First-principles data

When In₄AlAsP₄ (R3m, rhombohedral) is calculated with PBEsol, the me* is 0.05 m_e.
When Ga₃BP₄ (Amm2, orthorhombic) is calculated with v2-sregTM (remark: doubtful), the me* is 0.37 m_e.
When CuNbF₆ (Fm3̄m, cubic) is calculated with r2SCAN (remark: doubtful), the me* is 3.81 m_e.
When AgCd₂GaO₄ (Pmn2₁, orthorhombic) is calculated with r2SCAN+D4, the me* is 0.18 m_e.
When Sc₂TaAsO₈ (Cmmm, orthorhombic) is calculated with PBEsol, the me* is 0.66 m_e.
We ran LDA on CuYGeS₄ (I4̄, tetragonal) and found that its me* is 0.32 m_e.
When MgSc₂SiO₆ (R3̄, rhombohedral) is calculated with r2SCAN, the me* is 1.87 m_e.
We ran MS0 on Ca₃Zn₃BiSb₂H₃ (R3, rhombohedral) and found that its me* is 0.23 m_e.
When AgRbBi₂S₄ (C2, monoclinic) is calculated with r2SCAN, the me* is 0.36 m_e.
We ran WC on LaYSe4 (C2/m) and found that its me* is 0.42 m_e.
When PbN₃Cl (P2₁/m, monoclinic) is calculated with SG4 (remark: doubtful), the me* is 0.73 m_e.
We ran r2SCAN on K₂CaCdP₂ (P4̄m2, tetragonal) and found that its me* is 0.18 m_e.
When Sr₂AsCl (R3̄m, rhombohedral) is calculated with r2SCAN+rVV10, the me* is 0.44 m_e.
We ran HSE06 on Rb2GaH5 (I4mm) and found that its me* is 0.78 m_e.
When Cs2N3I (P4/mbm) is calculated with rMS-RPBEl, the me* is 0.77 m_e.
When MgSn₂S₂Se (Immm, orthorhombic) is calculated with r2SCAN (remark: doubtful: the gap is so narrow that the bands may be inverted), the me* is 0.25 m_e.